DFT results

orthorhombic Ti3FeC (Cmcm) by r²SCAN → Vzz at the Fe nucleus -3.66 ×10²¹ V/m², ηQ(Fe) 0.38, Vzz at the C nucleus -0.15 ×10²¹ V/m², ηQ(C) 0.78
monoclinic HfTa5C5 (C2/m) by r²SCAN → Vzz at the Hf nucleus 3.51 ×10²¹ V/m², ηQ(Hf) 0.90, magnitude of the Hf quadrupole coupling constant 286 MHz, frequency of the uppermost Hf NQR line 56.0 MHz
monoclinic NaAlMo2O8 (C2/c) by r²SCAN → Vzz at the Na nucleus 0.56 ×10²¹ V/m², ηQ(Na) 0.42, magnitude of the Na quadrupole coupling constant 1.40 MHz, frequency of the uppermost Na NQR line 0.719 MHz, Vzz at the Al nucleus 0.66 ×10²¹ V/m², ηQ(Al) 0.27
CuHgPuO5 (C2/c) by r²SCAN+U → Vzz at the Cu nucleus -20.8 ×10²¹ V/m², ηQ(Cu) 0.02, magnitude of the Cu quadrupole coupling constant 110 MHz, frequency of the uppermost Cu NQR line 55.2 MHz
tetragonal SrIn2Al2 (I4/mmm) by r²SCAN → Vzz at the Sr nucleus 1.59 ×10²¹ V/m², ηQ(Sr) 0.00, magnitude of the Sr quadrupole coupling constant 11.8 MHz, frequency of the uppermost Sr NQR line 1.96 MHz, Vzz at the Al nucleus -1.62 ×10²¹ V/m², ηQ(Al) 0.00
trigonal Hf2CuAuGa2 (P3m1) by r²SCAN → Vzz at the Cu nucleus -1.13 ×10²¹ V/m², ηQ(Cu) 0.00, magnitude of the Cu quadrupole coupling constant 6.02 MHz, frequency of the uppermost Cu NQR line 3.01 MHz
rhombohedral Ra3PaO6 (R-3) by r²SCAN → Vzz at the Ra nucleus -11.9 ×10²¹ V/m², ηQ(Ra) 0.96
orthorhombic NaGa(TeO3)2 (Pbca) by r²SCAN → Vzz at the Na nucleus 0.98 ×10²¹ V/m², ηQ(Na) 0.94, magnitude of the Na quadrupole coupling constant 2.47 MHz, frequency of the uppermost Na NQR line 1.41 MHz, Vzz at the Ga nucleus -3.78 ×10²¹ V/m², ηQ(Ga) 0.59
monoclinic ZrTi2Ni2Pd2As4 (Pm) by r²SCAN → Vzz at the Zr nucleus -3.86 ×10²¹ V/m², ηQ(Zr) 0.01, magnitude of the Zr quadrupole coupling constant 16.4 MHz, frequency of the uppermost Zr NQR line 4.93 MHz
monoclinic NaGaCl3 (P2_1/c) by r²SCAN+rVV10 → Vzz at the Na nucleus -0.29 ×10²¹ V/m², ηQ(Na) 0.70, magnitude of the Na quadrupole coupling constant 0.732 MHz, frequency of the uppermost Na NQR line 0.394 MHz, Vzz at the Ga nucleus -9.73 ×10²¹ V/m², ηQ(Ga) 0.23
RbCeScCl6 (C2/c) by r²SCAN+U → Vzz at the Rb nucleus -1.91 ×10²¹ V/m², ηQ(Rb) 0.29, magnitude of the Rb quadrupole coupling constant 6.16 MHz, frequency of the uppermost Rb NQR line 3.13 MHz, Vzz at the Sc nucleus 3.37 ×10²¹ V/m², ηQ(Sc) 0.23
hexagonal Ba3YPd2O9 (P6_3/mmc) by r²SCAN → Vzz at the Y nucleus 0.44 ×10²¹ V/m², ηQ(Y) 0.00